When a tetragonal Au4Al(001) slab (#87) (film thickness 9.5 Å) is calculated with HSE06, the computed band gap is 0.00 eV. In the lab, bulk Au4Al (P213) shows a band gap of 0 eV (a metal, no gap). When an orthorhombic WMo4Ge10(001) slab (#69) (film thickness 11.7 Å) is calculated with PBEsol, the computed band gap is 0.00 eV. We ran HSE06 on tetragonal Y2Sc2CSb2 (#139) and found that its computed band gap is 0.00 eV. We ran HSE06 on a (110) slab of cubic zirconium (Zr) (#225) (film thickness 14.2 Å) and found that its computed band gap is 0.00 eV. Experimentally, bulk Zr (phase not stated) has a band gap of 0 eV (a metal, no gap). We ran WC on tetragonal AgIn4 (#139) and found that its computed band gap is 0.00 eV. When a monoclinic TlHfS2Cl(010) slab (#11) (film thickness 12.8 Å) is calculated with PBEsol, the computed band gap is 1.09 eV. When the (110) surface of Fe5Si (P4/mmm) (7.9 Å film) is calculated with HSEsol, the computed band gap is 0.00 eV. When trigonal Co2Ga2Ge (#164) is calculated with HSE06, the computed band gap is 0.00 eV.